First-principles data

- amorphous HfO2 bearing 6.7 fluorine atoms per square nanometer, surface Hf atom (bonded to 4 O and 2 F, and to Cl of the adsorbate; 3.3 Å below the adsorbate-free surface's top heavy atom) beside reacted SiCl4 (split into Cl3Si (on O) and Cl (on Hf)), θ = 0.84 nm⁻²: PBEsol ΔSCF on r2SCAN+rVV10 geometries (remark: its lab check passed, but had no case like this; one small patch, and a learned potential made the glass; the surface is metastable, as it has a lower form; other products may be lower; less sure for a transition metal in a compound) core-level Hf 4f7/2 binding-energy shift (relative to the substrate's own line) 0.55 eV